First-principles data

[LAK on r2SCAN geometries] reduced-density amorphous InGaZnO4 (ρ = 5.53 g cm⁻³), In atom (neighbours O at 2.06, 2.13, 2.17, 2.23, 2.24 and 2.34 Å; nearest metal Ga at 2.84 Å; 5.05 Å from the defect) at an O vacancy holding one H (charge 0; as H on metal; the missing O was bonded to 1 In, 1 Ga and 1 Zn; nearest metals Zn at 1.8 Å, In at 2.4 Å, Ga at 2.8 Å, In at 3.2 Å and Zn at 3.4 Å) (remark: not checked against measurements; a learned potential made the glass; it may ionize in a larger cell; the isotropic part lacks core polarization; this form is never the stable one in HSE06): isotropic ¹¹⁵In hyperfine coupling = 72.3 MHz, principal ¹¹⁵In hyperfine value (smallest in size) = 71.2 MHz, principal ¹¹⁵In hyperfine value (middle in size) = 71.8 MHz, principal ¹¹⁵In hyperfine value (largest in size) = 74.0 MHz
[r2SCAN] amorphous 2:1:1 indium-gallium-zinc oxide, In atom (neighbours O at 2.07, 2.09, 2.10, 2.17 and 2.38 Å; nearest metal Ga at 3.17 Å; 2.52 Å from the defect) at an O vacancy (charge +1; the missing O was bonded to 2 In and 2 Zn; nearest metals Zn at 1.9 Å, Zn at 2.0 Å, In at 2.4 Å, In at 2.5 Å and Ga at 3.3 Å) (remark: not checked against measurements; a learned potential made the glass; it may ionize in a larger cell; this method's Ga and In couplings were 30 to 70% too small in two measured radicals; the isotropic part lacks core polarization; this form is never the stable one in HSE06): isotropic ¹¹⁵In hyperfine coupling = 214 MHz, principal ¹¹⁵In hyperfine value (smallest in size) = 213 MHz, principal ¹¹⁵In hyperfine value (middle in size) = 213 MHz, principal ¹¹⁵In hyperfine value (largest in size) = 217 MHz